Computed values

Crystal  Symmetry  Method  Number of electrons in occupied 3p states per S atom  S 3p-band center vs. E$_F$ (occupied states) [eV]
La$_4$NS$_3$  Cmmm, #65  r²SCAN  4.5  -4.45